According to PBEsol, O<sub>8</sub>V<sub>3</sub>W (#47) has a density of states N(E) averaged over approximately E<sub>F</sub> ± 0.4 eV of 0.532 states/eV per atom, a near-E<sub>F</sub> spin polarization of 66.24 % and a maximum atom-resolved spin moment of 1.212 Bohr magnetons.
At the PBE level, a (001)-oriented surface of MnGe (manganese monogermanide) (#198) (thickness t = 4.8 Å) shows an E<sub>surf</sub> of 1.17 J/m².
According to LDA, In2SeS (P3m1) (remark: doubtful: the gap is so narrow that the bands may be inverted) has an orientationally averaged effective hole mass (harmonic average) of 0.087 m_e.
At the LDA level, a Sn atom occupying a Si lattice site (Sn<sub>Si</sub>) (10-fold site) in CoNiSi<sub>4</sub> (#166) (1/16 substitution) shows a density of states N(E) averaged over approximately E<sub>F</sub> ± 0.4 eV of 0.234 states/eV per atom.
According to r²SCAN, As<sub>3</sub>Br<sub>3</sub>Sb<sub>4</sub> (#2) has a density of states N(E) averaged over approximately E<sub>F</sub> ± 0.4 eV of 0.172 states/eV per atom.
According to HSE06, a (110)-oriented surface of cubic aluminum arsenide (thickness t = 12.0 Å) has a calculated minimum direct energy gap of 2.284 eV. Experimentally, bulk AlAs (zincblende, F-43m) has a smallest direct gap of 3.03 eV (300 K, excitonic gap, photoluminescence).
At the MACE-MPA-0 (machine-learned potential) level, ordered In<sub>0.25</sub>Ga<sub>0.75</sub>Sb<sub>0.25</sub>P<sub>0.75</sub> (#160) shows a polycrystalline longitudinal sound velocity of 4.913 km s⁻¹, a shear sound speed (polycrystalline) of 2.695 km s⁻¹ and a Debye temperature from elastic wave velocities of 308.4 K.
According to PBEsol, Pb substituting for Sc in ScIn2AlO6 (R3) (1 in 4) (remark: doubtful) has a total spin moment m<sub>s</sub> of the cell of 0.926 Bohr magnetons.